DFT results

formula  symmetry  case  method  remark  result  lab value
chalcopyrite MgSiAs2  I-42d  (110) surface, 4.2 Å film  PBE  -  ionization energy 5.38 eV  -
BaSO$_3$  P2$_1$/m, monoclinic  -  MACE-MPA-0+D3(BJ) (machine-learned potential)  -  enthalpy of formation -2.46 eV/atom  formation enthalpy = -282.5 kcal/mol (298 K)
Al4Cu2CoIr  P4mm  -  revPBE  -  density of states N(E) averaged over approximately E$_F$ ± 0.4 eV 0.295 states/eV per atom; degree of spin polarisation around E$_F$ 7.21 %; maximum local spin moment 0.709 μ_B  -
Sb$_4$Se$_3$Te$_3$  Pm, monoclinic  two-dimensional structure, 1L  PBE  -  calculated band-gap energy 0.83 eV  bulk Sb2Se1.5Te1.5 (alloy): optical gap = 0.09 eV (optical properties)
Bi$_2$Sb$_2$Se$_3$Te$_3$  Cm, monoclinic  -  PBE+D3  doubtful: it includes the strain energy of another functional's geometry  enthalpy of formation -0.24 eV/atom  -
Ti$_2$TaMoC$_4$  Cm, monoclinic  -  LDA  -  density of states N(E) averaged over approximately E$_F$ ± 0.4 eV 0.366 states/eV per atom  -
Zn$_2$SnGeO$_6$  R3, rhombohedral  fluorine substitutional on oxygen (FO) (4-fold site), sublattice concentration 1/24  r2SCAN  doubtful: it includes the strain energy of another functional's geometry  substitution energy E$_{sub}$ 0.54 eV  -
NiSi2  Fm-3m  (110) surface, 9.6 Å film  PBE  -  γ$_{surf}$ 1.14 J/m2  -
InSbSeTe$_2$  R3m, rhombohedral  two-dimensional structure, 2 ML  PBE+D3(BJ)  -  ionization energy 5.23 eV  -
zinc-blende ZnS  F$\bar{4}$3m, cubic  phosphorus substitutional on sulfur (PS), sublattice concentration 1/16  LDA  -  calculated maximum gap around the Fermi energy 1.909 eV; calculated E$_{LUMO}$ − E$_{HOMO}$ 0.000 eV  undoped ZnS (β, zincblende, F-43m): band gap = 3.84 eV
Ca$_3$LaIn$_4$  I$\bar{4}$m2, tetragonal  -  PET-OMat-S (machine-learned potential)  -  bulk modulus B 37 GPa  -
Sr  Fm$\bar{3}$m, cubic  substitutional calcium impurity (CaSr), sublattice concentration 1/27  r²SCAN+rVV10  doubtful: it includes the strain energy of another functional's geometry  substitution energy E$_{sub}$ 0.10 eV  -
Mg$_2$SnSiN$_4$  I$\bar{4}$, tetragonal  -  PET-OMat-S+D3(BJ) (machine-learned potential)  -  min. optical phonon freq. at Γ (imag. as negative) 222.5 cm^-1  -
B20 RhGe  P2$_1$3, cubic  (001)-oriented surface, slab thickness = 4.8 Å  PBE  doubtful: it includes the strain energy of another functional's geometry  γ$_{surf}$ 0.97 J/m2  -
ZnGeN$_2$  P2$_1$/c, monoclinic  (010)-oriented surface, slab thickness = 12.7 Å  PBEsol  -  ionization energy 5.91 eV  -
Al2GaInSe6  P1, No. 1  -  HSE06  -  calculated band-gap energy 2.28 eV  -
AlNbO$_4$  P2$_1$, monoclinic  (100)-oriented surface, slab thickness = 4.9 Å  HSE06  -  E$_{vac}$ − E$_{CBM}$ 4.19 eV  -
OsRuAs$_4$  P2/m, monoclinic  neutral arsenic vacancy (VAs) (next to 1 As, 2 Os and 1 Ru), 24-atom supercell  PBE  -  mean radial displacement of the defect's first coordination shell (positive outward) 0.164 Å; largest atomic shift in the host crystal 0.294 Å  -
MgZn$_5$S$_3$Te$_3$  Pm, monoclinic  neutral zinc vacancy (VZn) (site 5 of 5), 24-atom cell, chemical potentials of the pure elements  PBEsol  doubtful  defect formation energy 2.16 eV  -
Li$_6$CdBr$_8$  Fm$\bar{3}$m, cubic  -  PBE+D3(BJ)  doubtful: it includes the strain energy of another functional's geometry  enthalpy of formation -1.62 eV/atom  -
BaCO$_3$  R3m, rhombohedral  -  HSE06@PBE  -  calculated minimum direct band gap 6.314 eV  -
W$_2$MoGe$_3$Si$_3$  Cm, monoclinic  -  PBE  -  density of states N(E) averaged over approximately E$_F$ ± 0.2 eV 0.154 states/eV per atom  -
Cd$_2$SeTe  R3m, rhombohedral  (11$\bar{2}$0)-oriented surface, slab thickness = 6.7 Å  LDA  -  E$_{vac}$ − E$_{CBM}$ 4.09 eV  -
V$_3$S$_4$  P6$_3$/m, hexagonal  -  r2SCAN  -  density of states N(E) averaged over approximately E$_F$ ± 0.4 eV 0.495 states/eV per atom  -